{"formula": "amorphous form of InGaZnO4", "case": "O atom (bonded to 1 In, 2 Ga and 1 Zn; 2.36 Å from the defect) at interstitial H (charge +1; as a hydroxyl; nearest metals In at 2.3 Å, Ga at 2.4 Å, In at 2.5 Å, Ga at 2.6 Å and Ga at 2.9 Å)", "xc": "DFT-r2SCAN", "remark": "not checked against measurements; a learned potential made the glass; without the cell's charged background, about 0.2 eV higher per unit of positive charge; with the core hole its sign may differ", "ΔE_B(O 1s, initial state) with respect to the pristine-film O average [eV]": 0.08, "initial-state oxygen 1s core-electron binding energy minus that of the same atom without the defect [eV]": 0.12}